First-principles data

## Sr₃La₂O₆ [I4/mmm]
rVV10 results
remark: doubtful
harmonic mean of the directional hole effective masses: 1.484 m_e

## BaMgAl₃ [I4̄m2]
r²SCAN+rVV10 results
calculated E_g: 0.00 eV

## Na3ClBr2 [P-3m1]
LDA results
Debye temperature derived from elastic moduli: 252.0 K

## HfRuAl₂ [F4̄3m]
WC results
remark: doubtful: the gap is so narrow that the bands may be crossed or inverted
calculated minimum vertical band gap: 0.063 eV

## VNi [P21/m], -1.6% uniaxial strain along [010]
r²SCAN results
length of lattice vector a: 2.485 Å
cell parameter along the b axis: 4.081 Å
unit cell dimension c: 4.565 Å
ρ: 7.878 g/cc
average distance from each atom to its closest neighbor: 2.420 Å
smallest first-neighbour distance of vanadium: 2.420 Å

## Fe₃Ag₃O₄ [R3̄m]
r²SCAN results
remark: not the ground state; without LO-TO splitting
ω_max(Γ): 629 1/cm

## CuIn2PSe2 [I-4m2], at 2 GPa
PET-OMAD-S (machine-learned potential) results
lowest zone-center optical phonon frequency (negative if imaginary): 46.96 1/cm

## Ca₂CuInS₄ [I4̄2m]
PBEsol results
volume per atom: 25.1 Å³/atom

## Mo3Ta2NbC6 [P-3m1]
rSCAN results
E_form: -0.33 eV per atom

## Y6Co4NiPd [I4/mmm], +2.4% uniaxial strain along [100], other dimensions held
r²SCAN results
lowest zone-center optical phonon frequency (negative if imaginary): 63.22 1/cm

## RuPtGaAl [F4̄3m]
HSE06 results
remark: without LO-TO splitting
ω_max(Γ): 296 1/cm

## Ga₄Al₂As₃P₃ [P3m1]
PBEsol results
lowest zone-center optical phonon frequency (negative if imaginary): 42.08 1/cm

## Na₂LiPO₄ [I4̄2m]
PBEsol results
remark: without LO-TO splitting
ω_max(Γ): 987 1/cm

## Ti2N [P-3m1], on the lattice of Hf2N
PBEsol results
remark: doubtful: a control may not isolate what it is meant to, or may not be quite as described
ρ(300 K): 78.4 uOhm cm

## CrAu₃ [Pm3̄m]
r²SCAN results
net magnetic moment μ: 1.16 Bohr magnetons per atom

## BiAlSb₂S₆ [R3m]
rVV10 results
E_form: -0.54 eV per atom

## Pt₇Ga [Fm3̄m]
HSEsol results
calculated E_g: 0.00 eV

## Zn2ScIn3O8 [R-3m]
HSE06 results
remark: without LO-TO splitting
ω_max(Γ): 615 1/cm

## Pd₂NiGa [P4/mmm]
WC results
N(E) within ~0.2 eV of E_F: 0.871 states/eV per atom
average v_F: 2.766 10⁵ m/s
spin polarization P close to the Fermi level: -35.68 %
highest spin moment of any atom: 0.452 μB

## Rb₂AuAs [Cmcm], using the Cs₂AuAs cell parameters
HSE06 results
calculated minimum vertical band gap: 1.233 eV

## Al₅N₂P₂Sb [R3m]
HSE12s results
remark: doubtful
N(E) within ~0.2 eV of E_F: 0.165 states/eV per atom

## Nb₃Fe [Fm3̄m], using the Nb₃Ru cell parameters
HSE06 results
net magnetic moment μ: 0.40 Bohr magnetons per atom

## BaTaNbF6 [P312]
HSE06 results
calculated E_g: 0.45 eV

## PbSi₃C₃Sn [Pm]
HSE06 results
volume per atom: 15.5 Å³/atom